Within PBEsol ΔSCF on r2SCAN+rVV10 geometries, a surface O atom (bonded to H and Si, and to Hf of the adsorbate; 0.2 Å below the adsorbate-free surface's top heavy atom) beside the adsorbed product of the step Ga-O-H* + HfCl4 → Ga-O-HfCl3* + HCl (earlier: GaMe3 binds at O-H and loses Me as CH4, then H2O replaces the grafted group's Me with OH, releasing CH4 (twice)) on (101) surface of α-cristobalite SiO2 with a single-silanol density of 4.9 nm⁻² (areal coverage of 0.61 per square nanometer) (remark: its lab check passed, but had no case like this; the product may have lower forms) is found to have a binding energy Eb of the oxygen 1s level with respect to the vacuum level of the surface without adsorbates (calibrated to one measured line) of 538.89 eV and an O 1s binding energy shift relative to the substrate peak of 0.95 eV. Si–Si bond cleavage by water in the Si cluster model SiF3-SiH3 in the aqueous phase (model with 3 extra explicit waters, reacting associatively in pure water) was studied in ωB97M-V/SMD//B3LYP-D4 (remark: this method missed its lab check; the change with temperature is unreliable), where its activation free energy at 80 °C (largest rise from the reactants or any earlier minimum) equals 108.2 kJ mol⁻¹, its per-bond log10 TST rate (rate in s⁻¹) in water alone at T = 80 °C equals -3.1, its activation free energy at 160 °C (largest rise from the reactants or any earlier minimum) equals 121.4 kJ mol⁻¹ and its per-bond log10 TST rate (rate in s⁻¹) in water alone at T = 160 °C equals -1.7. Within GGA-PBEsol, CaAuSn (Imm2) (r2SCAN structure, axes a < b < c) is found to have a ρλ along the a axis at constant λ of 31.0 ×10⁻¹⁶ Ω m², a ρλ along the b axis at constant λ of 16.3 ×10⁻¹⁶ Ω m², a ρ₀λ product along c (constant mean free path approximation) of 36.0 ×10⁻¹⁶ Ω m² and a ρλ (constant λ, from direction-averaged σ) of 24.7 ×10⁻¹⁶ Ω m². one added water molecule (whole or as two hydroxyls) in amorphous In-Zn oxide (In:Zn = 5:1) (at a site beside a void where it rests at charge 0 as two hydroxyls, with O bonded to In at 2.17 Å, In at 2.30 Å, In at 2.34 Å, and O bonded to In at 2.17 Å, In at 2.32 Å, In at 2.58 Å) was studied in r²SCAN (remark: a learned potential made the glass; not checked against measurements, and a related check on crystals missed; one site in one model), where its ΔE(molecule → 2 OH) equals -0.18 eV. Within transition-state theory on rev-vdW-DF2//r2SCAN+rVV10, (dimethylamino)trimethylsilane adsorbed on m-HfO2(-111) with surface hydroxyls present as bridging OH (2.3 nm⁻²) and terminal OH (2.3 nm⁻²) (cell footprint 1.31 nm²) (remark: not checked against measurements) is found to have an Arrhenius activation energy of molecular desorption at 250 °C of 0.84 eV, a log10 of the first-order rate constant for molecular desorption in s⁻¹ at 150 °C of 9.9, a log10 of the first-order rate constant for molecular desorption in s⁻¹ at 250 °C of 11.8 and a log10 of the first-order rate constant for molecular desorption in s⁻¹ at 350 °C of 13.1. Pd on Si's site next to interstitial H in diamond cubic Si (Fd-3m) (net spin 0 μB at charge +1 and 1 μB at charge 0) was studied in HISS, where its mass-weighted lattice relaxation ΔQ between the +1 and 0 charge states equals 1.73 amu^½ Å and its ΔR_max between charge states +1 and 0 equals 0.20 Å. gaseous Si(CH2Ph)Cl3⁺ (doublet, cation of: (benzyl)trichlorosilane) was studied in ωB97X-D3(BJ), where its Hirshfeld charge on Si equals 0.38 e, its Hirshfeld charge on the benzyl ligand equals 0.75 e, its least positive Hirshfeld partial charge among the chlorine atoms equals -0.05 e, its most positive Cl net atomic charge by Hirshfeld partitioning equals -0.03 e, its Hirshfeld spin population on the Si atom equals 0.05 and its Hirshfeld spin population on the benzyl ligand equals 0.92. Within ωB97X-V, the transition state of the gas-phase protolysis Ni(acac)2 + N2H4 → Ni(NH2NH)(acac) + Hacac (singlet path, step 2 of 2; Hacac: acetylacetone (enol), acac: acetylacetonate) (remark: spin-contaminated) is found to have a d(Ni–O) for the bond broken by the reaction of 3.68 Å, a MBO of the Ni–O bond that breaks in the reaction of 0.00, a d(H–N) for the bond broken by the reaction of 1.25 Å, a MBO of the H–N bond that breaks in the reaction of 0.52, a Ni-N internuclear distance for the bond formed in going from reactants to products of 1.85 Å and a Ni–N Mayer BO (bond made in the reaction) of 1.34.